Crystal; Space group; Functional; Calculated band gap [eV]
Fr₂PBr₅; I4mm, No. 107; BEEF-vdW; 2.45
Ag₂FeSnS₄; Fmm2, No. 42; r2SCAN; 0.63